First-principles data

ωB97M-V/SMD//B3LYP-D4 with 12 explicit outer waters predicts that the electrode reaction [WOF(OH)2(H2O)2](aq) + e⁻ → [WF(OH)4(H2O)]⁻(aq) (remark: the method's mean absolute error on like measurements is 0.19 V) has a standard reduction potential E° versus the standard hydrogen electrode of -1.20 V.
PBE0-D3(BJ)/SMD//B3LYP-D4 with no outer waters and a literature proton hydration energy predicts that the one-electron aqueous reduction converting [MoO2Cl2(OH)(H2O)]⁻ into [MoOCl2(OH)3]²⁻ (remark: the same calculation in ωB97M-V/SMD missed its lab check; the method's mean absolute error on like measurements is 0.38 V) has a standard reduction potential E° versus the standard hydrogen electrode of -0.47 V.
LC-ωPBE-D3(BJ)/SMD//B3LYP-D4 with no outer waters and a literature proton hydration energy predicts that aqueous [WF4(OH)(H2O)] + e⁻ = [WF4(OH)(H2O)]⁻ (remark: the same calculation in ωB97M-V/SMD missed its lab check; the method's mean absolute error on like measurements is 0.44 V) has a standard reduction potential E° versus the standard hydrogen electrode of -0.35 V.
ωB97M-V/C-PCM//B3LYP-D4 with no outer waters predicts that the aqueous half-reaction [SbOF4(OH)]²⁻ + 2 H⁺ + 2 e⁻ ⇌ [SbF4(OH)]²⁻ + H2O (remark: the same calculation in ωB97M-V/SMD missed its lab check) has a standard reduction potential E° versus the standard hydrogen electrode of 0.65 V.
ωB97M-V/SMD//B3LYP-D4 with no outer waters and a literature proton hydration energy gives the aqueous half-reaction [Cu(C5H7O2)2(H2O)2] + e⁻ ⇌ [Cu(C5H7O2)2]⁻ + 2 H2O (ligand, in any protonation state: acetylacetonate) (remark: this method missed its lab check; the method's mean absolute error on like measurements is 0.49 V) a standard reduction potential E° versus the standard hydrogen electrode of -0.30 V.
ωB97M-V/SMD//B3LYP-D4 with no outer waters gives the aqueous half-reaction [GeF(OH)3(H2O)] + 2 H⁺ + 2 e⁻ ⇌ [GeF(OH)(H2O)2] + H2O (remark: this method missed its lab check; the method's mean absolute error on like measurements is 0.49 V) a standard reduction potential E° versus the standard hydrogen electrode of -0.21 V.
r2SCAN-D4/SMD//B3LYP-D4 with no outer waters and a literature proton hydration energy predicts that the aqueous half-reaction [WO2F(OH)2(H2O)]⁻ + e⁻ ⇌ [WOF(OH)4]²⁻ (remark: the same calculation in ωB97M-V/SMD missed its lab check; the method's mean absolute error on like measurements is 0.26 V) has a standard reduction potential E° versus the standard hydrogen electrode of -1.66 V.
LC-ωPBE-D3(BJ)/SMD//B3LYP-D4 with no outer waters and a literature proton hydration energy predicts that the electrode reaction [Cu(C3H5O3)(H2O)4]⁺ + e⁻ ⇄ [Cu(C3H5O3)(H2O)2] + 2H2O (aqueous) (ligand, in any protonation state: L-lactate) (remark: the same calculation in ωB97M-V/SMD missed its lab check; the method's mean absolute error on like measurements is 0.44 V) has a standard reduction potential E° versus the standard hydrogen electrode of 0.60 V.
r2SCAN-D4/SMD//B3LYP-D4 with 12 explicit outer waters gives the 2-electron reduction of aqueous [PtCl(OH)4(H2O)]⁻ to [PtCl(OH)2(H2O)]⁻ with uptake of 2 H⁺ and loss of 2 H2O (remark: the method's mean absolute error on like measurements is 0.30 V) a standard reduction potential E° versus the standard hydrogen electrode of 0.70 V.
r2SCAN-D4/SMD//B3LYP-D4 with 12 explicit outer waters predicts that the 2-electron reduction of aqueous [TeOF(OH)4]⁻ to [TeOF(OH)2]⁻ with uptake of 2 H⁺ and loss of 2 H2O (remark: the method's mean absolute error on like measurements is 0.30 V; a species may have a lower form) has a standard reduction potential E° versus the standard hydrogen electrode of 0.90 V.